PBE+D3(BJ) gives a neutral Al vacancy (site 3 of 8) in Al8Se5S3 (P3m1) (48-atom cell) (remark: doubtful: the moment doesn't fit the electron count, so bands are partly filled on this k-mesh) a net magnetic moment of the simulation cell (spin only) of 0.625 Bohr magnetons and a maximum local spin moment of 0.029 Bohr magnetons.
PBEsol predicts that a neutral Ba-site vacancy (site 2 of 2) in Ba3O9SnTi2 (Cmm2, orthorhombic) (30-atom cell) (remark: doubtful) has a net magnetic moment of the simulation cell (spin only) of 0.315 Bohr magnetons and a maximum local spin moment of 0.045 Bohr magnetons.
r2SCAN+D3(BJ) predicts that Cl on the O site in ferroelectric lithium metaniobate (R3c, rhombohedral) (1 in 24) has a net magnetic moment of the simulation cell (spin only) of 1 Bohr magnetons and a maximum local spin moment of 0.201 Bohr magnetons.
LDA gives a neutral S-site vacancy (site 1 of 2) in manganese thiophosphate (MnPS3) (C2/m, monoclinic) (30-atom cell) a net magnetic moment of the simulation cell (spin only) of 0.000 Bohr magnetons and a maximum local spin moment of 4.508 Bohr magnetons.
PBEsol predicts that a neutral O-site vacancy (next to 1 Hf and 2 Ti) in ordered Hf0.5Ti0.5O2 (I-4m2, tetragonal) (30-atom cell) (remark: doubtful: the moment doesn't fit the electron count, so bands are partly filled on this k-mesh) has a net magnetic moment of the simulation cell (spin only) of 1.335 Bohr magnetons and a maximum local spin moment of 0.254 Bohr magnetons.
r²SCAN gives N on the O site (4-fold site) in hexagonal gadolinium sesquioxide (P-3m1, trigonal) (5.56% N) a net magnetic moment of the simulation cell (spin only) of 83 Bohr magnetons and a maximum local spin moment of 6.749 Bohr magnetons.
PBE+D3(BJ) gives a neutral Br-site vacancy in FeOCl-type titanium nitride bromide (24-atom cell) (remark: doubtful) a net magnetic moment of the simulation cell (spin only) of 0.090 Bohr magnetons and a maximum local spin moment of 0.011 Bohr magnetons.
RPBE gives a neutral Li-site vacancy in ordered Na0.5Li0.5NbO3 (R3, rhombohedral) (40-atom cell) a net magnetic moment of the simulation cell (spin only) of 0.956 Bohr magnetons and a maximum local spin moment of 0.077 Bohr magnetons.